Relaxed structures from a DFT study of Au on Ga's site at the Ga core of the 90° Shockley partial in GaAs (F-43m)

They can include metastable forms and reference structures, such as a clean host or a free molecule. Learned potentials proposed many of the starting structures, and made any amorphous part.

The defect in the dipole's cell (As288AuGa287, charge +3, net moment 1 μB), relaxed in r2SCAN:
576
Lattice="19.6274 -19.6999 0.0151 21.968 19.6999 -0.0305 0 0 16.0337" pbc="T T T"
As 15.681 -13.534 0.01
As 22.623 -13.531 0.006
Ga 17.999 -12.708 0.01
As 10.98 -10.264 0.017
As 17.967 -10.248 0.009
As 24.879 -10.232 0.006
Ga 13.308 -9.421 0.005
Ga 20.284 -9.431 0.007
Ga 27.181 -9.433 0.002
As 20.32 -6.973 0.008
As 27.201 -6.987 0.007
Ga 29.504 -6.194 0.023
Ga 15.693 -6.147 0.008
Ga 22.637 -6.149 0.006
As 15.807 -3.684 0.011
As 22.756 -3.69 0.004
As 29.562 -3.739 0.014
Ga 18.172 -2.872 0.009
Ga 25.077 -2.861 -0.003
As 3.432 -0.432 0.014
As 18.474 -0.423 0.029
Ga 20.82 0.426 0.002
As 35.449 2.823 0.001
As 21.127 2.87 0.001
Ga 16.616 3.731 -0.006
Ga 23.467 3.708 -0.004
Ga 37.759 3.709 -0.015
As 30.6 6.098 0.028
As 16.688 6.171 0.006
As 23.579 6.162 -0.002
Ga 32.938 6.945 -0.004
Ga 18.994 6.981 -0.002
Ga 25.913 6.972 0.001
As 12.138 9.428 -0.007
As 19.017 9.43 0.003
As 25.95 9.436 -0.005
Ga 14.438 10.218 0.028
Ga 21.318 10.257 -0.008
Ga 28.278 10.253 0.005
As 21.28 12.713 -0.013
As 28.258 12.726 -0.015
Ga 16.694 13.469 -0.01
Ga 23.583 13.533 -0.019
Ga 18.855 16.8 -0.025
Ga 13.912 0.637 0.12
Ga 30.586 3.612 0.083
As 14.408 12.653 0.07
Ga 31.874 -3.013 0.216
As 32.433 -0.625 0.723
Au 11.505 0.571 1.416
As 34.728 -0.618 1.737
As 12.188 -3.561 1.905
As 28.786 -0.476 1.947
Ga 24.313 0.427 1.934
As 10.998 3.025 1.924
Ga 6.502 3.763 1.939
As 16.989 -16.817 2.007
Ga 19.289 -15.981 2.008
As 19.171 -13.531 2.01
As 26.051 -13.503 1.994
Ga 14.47 -12.751 2.014
Ga 21.471 -12.707 2.007
As 14.465 -10.267 2.01
As 21.437 -10.255 2.008
As 28.311 -10.259 2.003
Ga 30.617 -9.497 2.008
Ga 9.813 -9.417 2.023
Ga 16.797 -9.437 2.015
Ga 23.737 -9.427 2.009
As 30.606 -7.074 2.012
As 16.835 -6.966 2.021
As 23.766 -6.978 2.007
As 9.821 -6.921 2.008
Ga 19.172 -6.155 2.013
Ga 26.071 -6.171 2.006
Ga 12.157 -6.065 1.97
As 5.018 -3.695 2.01
As 19.294 -3.693 2.019
As 26.163 -3.716 2
Ga 35.109 -3.036 2.007
Ga 7.345 -2.876 2.028
Ga 21.634 -2.86 2.003
Ga 28.467 -2.931 2.014
Ga 14.612 -2.844 1.983
As 6.989 -0.408 1.971
As 21.949 -0.412 1.987
Ga 4.581 0.432 1.982
Ga 17.355 0.43 2.018
Ga 39.282 0.432 1.964
As 4.251 2.881 1.988
As 17.674 2.87 2.007
As 24.628 2.871 1.988
Ga 34.156 3.567 2.005
Ga 20.002 3.698 2.002
Ga 27.005 3.665 1.996
Ga 13.238 3.863 2.019
As 27.084 6.133 1.999
As 34.101 6.067 1.992
As 20.115 6.151 2.004
As 13.276 6.273 2.011
Ga 29.433 6.93 2.037
Ga 8.709 7.01 1.968
Ga 15.589 7.002 2.018
Ga 22.43 6.982 2.001
As 15.586 9.432 2.029
As 22.468 9.439 1.999
As 29.459 9.419 2.01
Ga 17.88 10.248 2.009
Ga 24.785 10.259 1.997
As 17.837 12.693 2.006
As 24.758 12.72 1.988
Ga 20.123 13.525 1.993
Ga 27.075 13.54 1.99
As 20.013 15.978 1.979
Ga 22.292 16.815 1.972
As 21.978 19.274 1.972
Ga 32.893 -6.297 2.117
As 14.96 -0.391 2.069
As 31.708 2.768 2.135
As 32.855 -3.868 2.241
Ga 31.032 0.395 2.451
As 11.459 -0.297 3.838
As 38.084 -0.43 3.906
Ga 27.638 0.404 3.9
Ga 35.697 0.414 3.874
Ga 9.925 3.799 3.949
As 20.451 -16.822 4.009
Ga 22.733 -15.983 4.009
As 15.677 -13.545 4.012
As 22.619 -13.537 4.011
Ga 17.997 -12.717 4.011
Ga 24.903 -12.71 4.008
As 10.979 -10.274 4.023
As 17.969 -10.259 4.012
As 24.865 -10.269 4.01
Ga 27.158 -9.47 4.006
Ga 13.301 -9.405 4.006
Ga 20.286 -9.438 4.011
As 20.324 -6.982 4.01
As 27.158 -7.04 4.009
As 13.32 -6.91 3.991
Ga 29.467 -6.328 4.015
Ga 22.636 -6.152 4.008
Ga 8.657 -6.07 4.019
Ga 15.672 -6.113 4.018
As 29.458 -3.916 4.002
As 36.242 -3.765 4.03
As 22.753 -3.698 4.002
As 8.668 -3.556 4.013
As 15.752 -3.637 4.024
Ga 3.796 -2.89 4.007
Ga 18.139 -2.853 4.012
Ga 25.069 -2.875 3.998
Ga 11.097 -2.773 3.973
As 3.482 -0.428 3.988
As 18.432 -0.403 4.044
As 25.336 -0.423 3.971
Ga 1.144 0.426 3.982
Ga 20.816 0.425 4.001
Ga 7.592 0.644 4.026
As 28.145 2.825 4.023
As 14.273 2.907 4.004
As 21.132 2.87 4
As 35.42 2.856 3.992
As 7.618 3.033 3.999
Ga 16.591 3.703 4.023
Ga 23.475 3.699 3.992
Ga 37.757 3.698 3.972
As 9.847 6.233 3.981
As 16.681 6.153 4.022
As 23.587 6.159 3.999
Ga 32.939 6.931 4.005
Ga 12.139 7.037 4.018
Ga 18.988 6.97 4.011
Ga 25.92 6.976 4
As 19.015 9.42 4.009
As 25.962 9.445 3.998
As 12.128 9.458 4.017
Ga 14.444 10.204 4.043
Ga 21.315 10.253 4.004
Ga 28.293 10.273 4.007
As 21.278 12.708 3.997
As 28.292 12.759 3.993
Ga 16.694 13.486 4.019
Ga 23.58 13.528 3.991
As 23.467 15.985 3.979
Ga 18.858 16.819 3.976
Ga 13.881 0.469 4.098
Ga 30.569 3.604 4.13
As 30.594 6.09 4.07
As 14.425 12.63 4.081
Ga 31.668 -3.041 4.244
As 31.149 -0.638 4.771
As 28.844 -0.622 5.76
As 34.782 -0.48 5.923
Ga 39.258 0.422 5.917
Ga 10.886 0.671 5.919
As 21.992 19.285 5.947
As 16.967 -16.824 6.009
Ga 19.275 -15.992 6.011
As 19.161 -13.539 6.017
As 26.048 -13.489 6.025
Ga 14.508 -12.71 6.017
Ga 21.463 -12.716 6.018
As 21.429 -10.263 6.017
As 14.484 -10.241 6.005
As 28.31 -10.243 6.013
Ga 30.612 -9.466 6.04
Ga 9.814 -9.422 6.028
Ga 16.813 -9.425 6.012
Ga 23.728 -9.437 6.012
As 16.849 -6.962 6.006
As 23.752 -6.99 6.014
As 30.605 -7.042 6.043
As 9.822 -6.927 6.026
Ga 19.182 -6.15 6.01
Ga 26.056 -6.198 6.014
Ga 12.166 -6.087 6.014
As 26.122 -3.754 6.012
As 5.007 -3.706 6.01
As 19.303 -3.693 6.001
As 12.218 -3.587 6.015
Ga 28.422 -3.025 5.987
Ga 7.328 -2.888 5.997
Ga 21.641 -2.861 6.004
Ga 35.084 -2.942 6.016
As 21.948 -0.413 5.996
Ga 4.534 0.435 6.004
Ga 24.28 0.438 5.986
As 4.245 2.886 6.003
As 17.694 2.871 6.023
As 24.608 2.88 6.004
As 10.977 3.058 6.014
Ga 20.017 3.696 6.008
Ga 26.969 3.692 5.998
Ga 34.237 3.685 6.035
Ga 6.49 3.779 6.044
Ga 13.297 3.809 6.03
As 34.155 6.146 6.008
As 13.272 6.231 6.015
As 20.124 6.152 6.013
As 27.072 6.152 6.011
Ga 8.705 7.026 5.994
Ga 15.581 6.996 6.031
Ga 22.438 6.978 6.005
Ga 29.417 6.957 6.047
As 15.585 9.427 6.046
As 22.472 9.436 6.006
As 29.453 9.435 6.02
Ga 17.883 10.237 6.014
Ga 24.787 10.252 6.003
As 17.848 12.679 6.01
As 24.755 12.714 5.995
Ga 20.126 13.535 6
Ga 27.071 13.53 5.995
As 20.016 15.991 5.984
Ga 22.298 16.825 5.982
Ga 32.902 -6.282 6.095
Ga 14.624 -2.783 6.056
As 6.897 -0.421 6.055
Ga 17.292 0.433 6.066
As 31.909 2.821 6.149
As 32.87 -3.851 6.173
As 14.878 -0.321 6.183
Ga 32.553 0.441 6.457
As 10.169 -0.458 7.894
As 25.485 -0.419 7.932
Ga 27.885 0.417 7.894
Ga 35.939 0.391 7.877
As 20.438 -16.823 8.015
Ga 22.718 -15.985 8.024
As 15.682 -13.535 8.024
As 22.622 -13.533 8.02
Ga 18 -12.709 8.025
Ga 24.896 -12.667 8.021
As 10.98 -10.266 8.036
As 17.968 -10.248 8.021
As 24.876 -10.227 8.017
Ga 13.313 -9.434 8.014
Ga 20.286 -9.43 8.022
Ga 27.176 -9.42 8.015
As 13.355 -6.957 7.994
As 20.32 -6.971 8.02
As 27.199 -6.978 8.021
Ga 8.594 -6.153 8.032
Ga 29.504 -6.189 8.039
Ga 15.7 -6.145 8.013
Ga 22.637 -6.147 8.018
As 36.236 -3.786 8.004
As 8.511 -3.688 8.033
As 15.825 -3.683 8.003
As 22.754 -3.687 8.013
As 29.561 -3.735 8.03
Ga 3.82 -2.874 8.025
Ga 10.843 -2.874 7.953
Ga 18.187 -2.866 8.012
Ga 25.075 -2.861 8.009
As 3.505 -0.414 8.043
As 18.517 -0.421 7.999
As 38.242 -0.433 7.958
Ga 1.137 0.423 8.001
Ga 20.843 0.427 7.992
As 35.451 2.825 8.016
As 7.64 2.936 8.02
As 21.14 2.873 8.013
As 28.178 2.854 7.981
As 14.385 3.022 8.041
Ga 23.473 3.709 8.01
Ga 37.762 3.709 8
Ga 9.875 3.848 8.038
Ga 16.667 3.775 8.032
As 30.599 6.096 8.045
As 16.722 6.205 8.032
As 23.582 6.162 8.014
As 9.845 6.261 8
Ga 32.937 6.944 8.014
Ga 12.147 7.024 8.022
Ga 19.018 7.006 8.02
Ga 25.912 6.97 8.017
As 12.139 9.444 8.017
As 19.032 9.449 8.022
As 25.947 9.432 8.013
Ga 28.272 10.244 8.025
Ga 21.33 10.271 8.011
As 21.289 12.726 8.005
As 28.246 12.712 8.009
Ga 16.697 13.475 8.008
Ga 23.591 13.544 8.001
As 23.485 16.001 7.988
Ga 18.859 16.803 7.993
Ga 7.906 0.49 8.091
Ga 30.584 3.612 8.099
Ga 14.44 10.228 8.051
As 14.41 12.661 8.089
Ga 31.874 -3.011 8.233
Ga 13.889 0.644 8.287
As 32.433 -0.622 8.741
Ga 11.687 0.636 9.42
As 34.729 -0.614 9.752
As 12.261 -3.605 9.893
Ga 24.317 0.428 9.948
As 16.991 -16.815 10.023
Ga 19.292 -15.981 10.027
As 19.172 -13.53 10.026
As 26.04 -13.482 10.011
Ga 14.472 -12.754 10.03
Ga 21.472 -12.707 10.026
As 14.468 -10.271 10.024
As 21.437 -10.254 10.024
As 28.303 -10.226 10.019
Ga 30.614 -9.481 10.028
Ga 9.816 -9.412 10.044
Ga 16.8 -9.438 10.028
Ga 23.736 -9.424 10.026
As 30.606 -7.061 10.03
As 16.84 -6.967 10.03
As 23.763 -6.974 10.024
As 9.831 -6.918 10.03
Ga 19.176 -6.152 10.027
Ga 26.068 -6.166 10.022
Ga 12.182 -6.09 9.97
As 5.029 -3.678 10.037
As 19.301 -3.69 10.028
As 26.158 -3.711 10.017
Ga 35.11 -3.031 10.024
Ga 21.639 -2.856 10.017
Ga 28.464 -2.929 10.03
Ga 14.696 -2.815 9.992
As 28.778 -0.473 9.964
As 21.958 -0.408 9.995
Ga 17.511 0.424 10.035
Ga 39.299 0.434 9.975
As 4.231 2.878 10.01
As 17.73 2.877 10.028
As 24.631 2.873 10.005
As 10.988 2.951 9.972
Ga 34.157 3.567 10.021
Ga 20.033 3.709 10.024
Ga 27.006 3.666 10.014
Ga 6.465 3.785 9.995
Ga 13.227 3.855 10.005
As 27.086 6.135 10.016
As 34.102 6.067 10.009
As 20.135 6.161 10.022
As 13.282 6.265 10.034
Ga 15.589 7.008 10.034
Ga 22.443 6.991 10.02
Ga 8.688 7.054 9.99
As 15.59 9.438 10.048
As 22.476 9.448 10.017
As 29.462 9.42 10.028
Ga 17.882 10.254 10.027
Ga 24.791 10.268 10.016
As 17.841 12.699 10.024
As 24.765 12.73 10.009
Ga 20.127 13.531 10.011
Ga 27.08 13.557 10.015
As 20.018 15.984 9.996
Ga 22.298 16.821 9.991
As 22.003 19.281 9.981
Ga 32.894 -6.289 10.136
Ga 7.343 -2.81 10.067
As 15.224 -0.399 10.051
Ga 4.636 0.435 10.062
Ga 29.435 6.932 10.056
As 7.01 -0.348 10.178
As 31.707 2.769 10.152
As 32.856 -3.862 10.258
Ga 31.027 0.396 10.467
As 11.834 -0.399 11.653
Ga 11.186 -2.781 11.932
As 38.09 -0.427 11.915
Ga 27.633 0.404 11.921
Ga 35.701 0.416 11.887
As 20.444 -16.821 12.032
Ga 22.727 -15.984 12.036
As 15.678 -13.542 12.031
As 22.617 -13.537 12.032
Ga 17.998 -12.715 12.029
Ga 24.9 -12.703 12.03
As 10.982 -10.276 12.04
As 17.969 -10.256 12.03
As 24.861 -10.262 12.03
Ga 27.153 -9.459 12.028
Ga 13.306 -9.412 12.023
Ga 20.286 -9.435 12.029
As 20.321 -6.978 12.029
As 27.155 -7.031 12.03
As 13.332 -6.924 12.002
Ga 29.465 -6.323 12.033
Ga 15.684 -6.125 12.033
Ga 22.635 -6.15 12.028
Ga 8.673 -6.023 12.033
As 29.456 -3.911 12.02
As 36.243 -3.762 12.046
As 15.787 -3.654 12.038
As 22.749 -3.694 12.023
As 8.705 -3.505 12.03
Ga 3.793 -2.878 12.029
Ga 18.166 -2.854 12.033
Ga 25.066 -2.873 12.019
As 3.478 -0.418 12.033
As 25.329 -0.42 11.994
Ga 1.148 0.427 12.009
Ga 14.101 0.42 12.035
Ga 20.871 0.425 12.037
As 28.143 2.826 12.042
As 14.302 2.886 11.979
As 21.152 2.874 12.026
As 35.422 2.857 12.008
As 7.57 3.013 11.999
Ga 16.596 3.706 12.017
Ga 23.487 3.705 12.015
Ga 37.759 3.7 11.991
Ga 9.836 3.85 11.962
As 16.69 6.153 12.032
As 23.595 6.165 12.019
As 9.845 6.269 11.974
Ga 32.939 6.93 12.022
Ga 18.992 6.974 12.024
Ga 25.927 6.984 12.018
Ga 12.136 7.051 12.023
As 19.018 9.422 12.025
As 12.132 9.469 12.031
As 25.97 9.454 12.015
Ga 21.317 10.256 12.021
Ga 28.301 10.288 12.023
As 21.279 12.711 12.015
As 28.309 12.776 12.01
Ga 16.695 13.49 12.035
Ga 23.58 13.533 12.01
As 23.466 15.989 11.998
Ga 18.859 16.821 11.992
As 18.52 -0.41 12.081
Ga 30.568 3.604 12.148
As 30.595 6.09 12.088
Ga 14.446 10.211 12.058
As 14.427 12.636 12.098
Ga 8.078 0.625 12.223
Ga 31.666 -3.038 12.261
As 31.147 -0.636 12.788
Ga 10.336 0.647 13.195
As 28.842 -0.621 13.779
As 34.784 -0.479 13.937
Ga 39.248 0.422 13.933
As 10.929 2.943 13.921
Ga 13.204 3.756 13.95
As 16.964 -16.823 14.029
Ga 19.273 -15.99 14.032
As 19.16 -13.536 14.037
As 26.047 -13.489 14.045
Ga 14.508 -12.706 14.037
Ga 21.463 -12.714 14.036
As 21.428 -10.261 14.037
As 14.483 -10.236 14.03
As 28.31 -10.242 14.031
Ga 9.816 -9.415 14.042
Ga 16.813 -9.425 14.034
Ga 23.727 -9.437 14.034
As 16.847 -6.962 14.032
As 23.751 -6.989 14.034
As 9.831 -6.919 14.033
Ga 19.181 -6.151 14.035
Ga 26.055 -6.198 14.037
Ga 12.178 -6.094 14.021
As 26.121 -3.753 14.032
As 5.015 -3.701 14.019
As 19.304 -3.693 14.034
As 12.244 -3.605 14.008
Ga 28.421 -3.025 14.006
Ga 21.643 -2.861 14.032
Ga 35.083 -2.941 14.032
Ga 7.32 -2.818 14.007
As 21.956 -0.414 14.047
Ga 24.286 0.438 14.022
As 4.244 2.884 14.026
As 17.689 2.87 14.029
As 24.612 2.881 14.029
Ga 20.016 3.697 14.026
Ga 26.972 3.694 14.019
Ga 6.494 3.778 14.021
As 34.156 6.146 14.025
As 13.257 6.191 14.006
As 20.122 6.152 14.028
As 27.074 6.155 14.03
Ga 8.704 7.025 13.992
Ga 15.561 6.975 14.032
Ga 22.438 6.979 14.022
As 22.472 9.436 14.023
As 29.456 9.44 14.035
Ga 17.875 10.227 14.029
Ga 24.788 10.255 14.019
As 17.843 12.671 14.026
As 24.759 12.716 14.011
Ga 20.121 13.529 14.016
Ga 27.074 13.54 14.006
As 20.01 15.986 14.002
Ga 22.291 16.823 13.998
As 21.973 19.282 13.96
Ga 30.612 -9.467 14.053
As 30.605 -7.042 14.06
Ga 32.902 -6.282 14.111
Ga 14.642 -2.831 14.063
As 6.838 -0.391 14.077
Ga 4.53 0.431 14.062
Ga 17.357 0.43 14.081
Ga 34.238 3.685 14.051
Ga 29.419 6.961 14.064
As 15.578 9.411 14.058
As 32.869 -3.851 14.189
As 14.952 -0.374 14.159
As 31.91 2.822 14.166
Ga 32.554 0.441 14.472
As 10.437 -0.381 15.484
Ga 10.876 -2.81 15.925
Ga 27.891 0.417 15.915
Ga 35.936 0.389 15.894
Ga 9.877 3.8 15.94
As 20.438 -16.821 16.037
Ga 22.723 -15.982 16.032
Ga 24.902 -12.672 16.035
As 13.342 -6.939 16.026
Ga 8.612 -6.129 16.036
As 36.232 -3.791 16.02
As 8.536 -3.65 16.02
Ga 3.81 -2.885 16.029
As 25.493 -0.421 15.958
As 38.235 -0.436 15.975
Ga 1.091 0.422 16.026
Ga 8.091 0.458 15.992
As 7.651 2.899 16
As 28.181 2.854 15.999
As 14.274 3.025 16.019
As 9.853 6.231 15.995
Ga 12.149 7.004 16.012
As 23.475 15.99 16.003
